Computed values

Q: What does LDA give for Re1 Se8 W3 in P-6m2, No. 187?
A: The maximum local spin moment is 0.000 μB.

Q: What does PBE give for Al9 Mn3 Si1 in P63/mmc, No. 194?
A: The maximum local spin moment is 0.000 μB.

Task: estimate the PBE+U result for Fe4 Gd1 O7 Sr1 in P21, No. 4.
Answer: maximum local spin moment 6.850 μB

Task: estimate the PBE+U result for CsTlVF6 in Imma.
Answer: maximum local spin moment 1.040 μB